Crystal; System; Functional; Remark; min. nonbonded d(Ru···H), Ru in adsorbate, H in surface [Å]; Largest adsorption-induced change in Ru-C bond length [Å]
RuCp2 adsorbed on hydroxylated monoclinic ZrO2(001), with 7.5 bridging OH per nm²; undissociated, 0.93 molecules/nm²; r2SCAN+rVV10; -; 2.61; 0.024
RuCp2 adsorbed on zinc-blende ZnS(110), with one H2S for each top Zn, a third of them split into SH and H; undissociated, 0.82 molecules/nm²; r2SCAN+rVV10; the surface is metastable, as it has a lower form; 2.71; 0.018